Within r2SCAN-D4/SMD//B3LYP-D4, the cleavage of the Si-N bond in Si(NH2)2(OH)-N(SiH3)2 (Si3N4 cluster model) by aqueous HF in the presence of H3PO4 (1 M pre-complexed etchant, +3 explicit H2O, associative route) (remark: this method missed its lab check) is found to have a Gibbs energy change ΔG for forming the prereaction complex from the separated reactants at 25 °C of -11.7 kJ mol⁻¹, a Gibbs free energy at 25 °C of adduct intermediate Int1 referenced to the infinitely separated reactants of -26.2 kJ mol⁻¹, a relative Gibbs energy of TS2 (2 H transfers, 25 °C, separated reactants = 0) of -16.6 kJ mol⁻¹, a ΔG of the second intermediate vs. separated reactants (adduct, 25 °C) of -63.6 kJ mol⁻¹, a free-energy change from the separated reactants to the third transition state at 25 °C (formation of the Si-F bond and transfer of 2 H) of -25.5 kJ mol⁻¹ and a Gibbs free energy of the third intermediate (adduct) relative to the separated reactants at 25 °C of -100.0 kJ mol⁻¹.
Within harmonic transition-state theory on optB88-vdW//rev-vdW-DF2, Si2H6(ad) → SiH3SiH2(ad) + H(ad) on Ni/Si-terminated NiSi(111) precovered with PF3 at 2.6 × 10¹⁴ cm⁻² (A = 1.16 nm²) (remark: the same calculation in rev-vdW-DF2 missed its lab check on clean surfaces' barriers; the layer rearranges into a higher form than its reference, and a lower one may exist; any barrier to entering the layer is left out) is found to have a log10 γ (reaction probability per gas-phase collision with the surface, no blocking by the layer, 300 °C) of -4.0.